Simulation summary

According to r²SCAN + spin-orbit coupling, calciborite (calcium metaborate) in Pccn has a valence spin splitting of 0.00 meV, a valence spin splitting coefficient α of 0.00 eV Å, a conduction spin splitting of 0.00 meV and a conduction spin splitting coefficient α of 0.00 eV Å. At the r²SCAN+rVV10 level, PbEuTe2 in P4/mmm shows an electron mass (in the ab plane) of 0.20 m_e and an electron mass (along c) of 0.85 m_e. At the r²SCAN level, BiNb2O6 in C2/m shows a mean Bader charge (Bi) of 2.02 e, a mean Bader charge (Nb) of 2.68 e and a mean Bader charge (O) of -1.23 e. At the r²SCAN level, LaPd4In6 in I-42m shows an absorption of a small sphere in water (400 to 700 nm) of 15 μm²/μm³ and an absorption of a small sphere in water (700 to 1350 nm) of 4.2 μm²/μm³. According to r²SCAN, Ca3Hf3MoN8 in R-3m has an energy above hull of 85 meV/atom, a cohesive energy of 6.09 eV/atom, a density of 7.20 g/cm³ and a formation energy with spin-orbit coupling of -1.467 eV/atom. According to r²SCAN+rVV10, Ba2SrSiO in P4/mmm has an absorption of a small sphere in water (400 to 700 nm) of 17 μm²/μm³ and an absorption of a small sphere in water (700 to 1350 nm) of 5.6 μm²/μm³. According to r²SCAN + spin-orbit coupling, BaMg2P2 in Fddd has a valence spin splitting of 0.00 meV, a valence spin splitting coefficient α of 0.00 eV Å, a conduction spin splitting of 0.00 meV and a conduction spin splitting coefficient α of 0.00 eV Å. According to r²SCAN, TaNbZn in Cmme has a field gradient Vzz (Ta) of -6.11 ×10²¹ V/m², a field gradient's asymmetry (Ta) of 0.08, a quadrupole coupling size (Ta) of 469 MHz, a highest NQR line (Ta) of 100 MHz, a field gradient Vzz (Nb) of -4.38 ×10²¹ V/m² and a field gradient's asymmetry (Nb) of 0.70. According to HSE06, Tl3YU2Se6 in C2/m has a computed least direct gap of 1.45 eV. At the r²SCAN level, Fe3Ni2 in R-3m shows a computed band gap of 0.00 eV. At the r²SCAN level, YNi4Sn in F-43m shows a states at Fermi level with spin-orbit coupling of 0.82 per eV per atom. At the r²SCAN+U level, MgFeF5 in C2/c shows an electron density of states mass of 50 m_e, an effective density of conduction states at 300 K of 8.7e+21 per cm³, a distance to the next conduction band of its spin of 0.00 eV, a hole mass of 10 m_e, a hole density of states mass of 12 m_e and an effective density of valence states at 300 K of 1.1e+21 per cm³.